{"compound": "ordered Ga0.875Al0.125As", "space_group": "F-43m", "system": "W at an interstitial site (W(i)), ordered phase of the alloy", "method": "DD-RSH-CAM", "remark": "a lower state may be missing; this method missed its lab check on levels", "E_ZPL (hole capture, initial charge 0) [eV]": 0.94, "lattice relaxation energy for hole capture by the 0 charge state [eV]": 0.16, "mean phonon energy ħω for hole capture at q = 0 [meV]": 22, "lower bound on the electron–phonon coupling strength (Huang–Rhys S) for hole capture at defect charge 0": 7.3, "classical nonradiative hole-trapping barrier (defect charge 0 before capture) [eV]": 0.91, "luminescence band maximum for radiative capture of a hole by the defect with charge 0 [eV]": 0.77}